According to r²SCAN, a (101) slab of tetragonal P1 Sc1 Ti1 [No. 129] (thickness t = 13.1 Å) has an E$_{surf}$ of 2.21 J/m2. At the r²SCAN level, a (11-20) slab of hexagonal In1 Mg1 N2 Ti4 [No. 187] (thickness t = 7.6 Å) shows an E$_{surf}$ of 1.96 J/m2. According to LDA, the (100) surface of RbSrSb [P4/nmm] (8.4 Å film) (remark: doubtful: it includes the strain energy of another functional's geometry) has an E$_{surf}$ of 0.43 J/m2. According to MS1, a (010) slab of orthorhombic Mg1 Pb2 S3 [No. 71] (thickness t = 11.5 Å) (remark: doubtful: it includes the strain energy of another functional's geometry) has an E$_{surf}$ of 0.11 J/m2. At the PBEsol+D3(BJ) level, the (11-20) surface of CsSrBr3 [R3c] (12.5 Å film) (remark: doubtful: it includes the strain energy of another functional's geometry) shows an E$_{surf}$ of 0.35 J/m2. At the r²SCAN level, a (100) slab of orthorhombic Ag1 Cu1 Ni1 Sn1 [No. 40] (thickness t = 8.7 Å) shows an E$_{surf}$ of 0.98 J/m2. According to PBEsol+SOC, a (0001) slab of trigonal Co2 Si3 [No. 164] (thickness t = 13.9 Å) (remark: doubtful: it includes the strain energy of another functional's geometry) has an E$_{surf}$ of 1.73 J/m2. According to BEEF-vdW, the (001) surface of Cu2ZrTe3 [C2/m] (7.1 Å film) (remark: doubtful: it includes the strain energy of another functional's geometry) has an E$_{surf}$ of 0.35 J/m2. At the HSE06 level, a (110) slab of tetragonal Hf4 N4 V1 [No. 87] (thickness t = 19.5 Å) (remark: doubtful: it includes the strain energy of another functional's geometry) shows an E$_{surf}$ of 2.86 J/m2. According to PBEsol, the (100) surface of VCo4Ga3 [I4/mmm] (10.0 Å film) has an E$_{surf}$ of 1.87 J/m2. According to HSE06, the (0001) surface of Fe2Al [P-3m1] (7.6 Å film) (remark: doubtful: it includes the strain energy of another functional's geometry) has an E$_{surf}$ of 2.59 J/m2. At the LDA level, a (001) slab of monoclinic Ge1 Ni2 Si1 [No. 11] (thickness t = 17.0 Å) (remark: doubtful: it includes the strain energy of another functional's geometry) shows an E$_{surf}$ of 1.81 J/m2. At the r2SCAN+D3(BJ)-ATM level, a (110) slab of orthorhombic Mo1 V3 [No. 63] (thickness t = 4.9 Å) shows an E$_{surf}$ of 3.25 J/m2. According to PBEsol, a (110) slab of cubic Fe1 Ga1 Ir1 Ti1 [No. 216] (thickness t = 4.2 Å) has an E$_{surf}$ of 2.29 J/m2. At the r2SCAN+D3(BJ)-ATM level, a (100) slab of tetragonal Ge2 Mg1 Sc2 [No. 127] (thickness t = 13.9 Å) shows an E$_{surf}$ of 1.67 J/m2. According to HISS, a (10-10) slab of hexagonal Cu5 In1 [No. 189] (thickness t = 4.0 Å) (remark: doubtful: it includes the strain energy of another functional's geometry) has an E$_{surf}$ of 1.43 J/m2. According to PBEsol, a (010) slab of monoclinic Ca6 F1 O5 [No. 12] (thickness t = 15.2 Å) has an E$_{surf}$ of 1.26 J/m2. At the vdW-DF-C09 level, a (100) slab of tetragonal Hf8 Sn1 [No. 139] (thickness t = 14.2 Å) (remark: doubtful: it includes the strain energy of another functional's geometry) shows an E$_{surf}$ of 2.45 J/m2. According to PBEsol, a (10-10) slab of rhombohedral Cd2 Hg1 O3 [No. 166] (thickness t = 3.9 Å) has an E$_{surf}$ of 0.99 J/m2. At the SOGGA level, a (11-20) slab of rhombohedral Ca1 P2 Zr1 [No. 160] (thickness t = 9.4 Å) (remark: doubtful: it includes the strain energy of another functional's geometry) shows an E$_{surf}$ of 1.28 J/m2. According to mBEEF, a (11-20) slab of hexagonal Ge1 Ni3 Si1 [No. 187] (thickness t = 11.4 Å) (remark: doubtful: it includes the strain energy of another functional's geometry) has an E$_{surf}$ of 1.67 J/m2. According to HSE06, a (010) slab of orthorhombic Ag1 Al3 [No. 59] (thickness t = 8.0 Å) (remark: doubtful: it includes the strain energy of another functional's geometry) has an E$_{surf}$ of 1.06 J/m2. At the HSE06 level, the (101) surface of Ti4IrAu [P4/mmm] (11.6 Å film) (remark: doubtful: it includes the strain energy of another functional's geometry) shows an E$_{surf}$ of 2.38 J/m2. At the PBEsol level, a (11-20) slab of trigonal Na2 O2 Sr1 [No. 164] (thickness t = 11.2 Å) shows an E$_{surf}$ of 0.87 J/m2.